1. LaPbGe [Cmcm]: r2SCAN density 8.10 g/cm³, energy above competing phases 49 meV/atom, cohesive energy 4.23 eV/atom, states at Fermi level 0.40 per eV per atom